Calculations on the reaction Si3H8* → SiH3SiHSiH3* + H* on Co/Si-terminated CoSi(100) precovered with 8.5 Cl per nm² (1.17 nm² cell) with harmonic transition-state theory on RPBE//rev-vdW-DF2 (remark: the surface itself rearranges; it may split as it lands; the layer rearranges into a higher form than its reference, and a lower one may exist; the barrier may be too low, as DFT didn't follow the whole path; the reactant is unbound in this method, so this means little) yield a log10 of the forward rate constant in s⁻¹ (200 °C) of -17.4, a log10 of the forward rate constant in s⁻¹ (300 °C) of -12.6 and a log10 of the forward rate constant in s⁻¹ (400 °C) of -9.2.
Calculations on the reaction O-H* + Sn(iPr)(NMe2)3 → O-Sn(iPr)(NMe2)2* + HNMe2 (first ligand exchange) on hydroxylated α-Al₂O₃(0001), with 15.3 bridging OH per nm² (in-plane supercell area of 1.37 nm²) with RPBE//r2SCAN+rVV10 (remark: not checked against measurements) yield an adsorption energy before reaction (negative if bound) of 0.66 eV, a reaction energy (from the separated reactants to the separated products) of 0.39 eV, a reaction energy (from the separated reactants to the separated products, at the best site found) of 0.21 eV and a reaction energy (from the separated reactants to the adsorbed products, before desorption) of 1.85 eV.
With HISS, we obtain for fluorine substituting for oxygen in amorphous indium zinc oxide with In:Zn = 1:5 (at the oxygen site with four zinc nearest neighbours at 1.95, 1.96, 1.96 and 2.01 Å prior to defect formation) (remark: a learned potential made the glass; not checked against measurements; one site in one model) a Fermi level, counted upwards from the conduction band minimum, at which the ion takes two electrons and parts into a neutral O vacancy and a distant ion (charge +1) of 0.30 eV.
With detailed balance with unit sticking on RPBE//rev-vdW-DF2, we obtain for vtms adsorbed on Al/Cu-terminated η2-CuAl(001) (axes b < c < a) (vtms: vinyltrimethylsilane, SiC5H12) (remark: the same calculation in rev-vdW-DF2 missed its lab check on binding energies) a log10 of the desorption rate constant in s⁻¹ (200 °C) of 11.4, a log10 of the desorption rate constant in s⁻¹ (300 °C) of 12.5 and a log10 of the desorption rate constant in s⁻¹ (400 °C) of 13.3.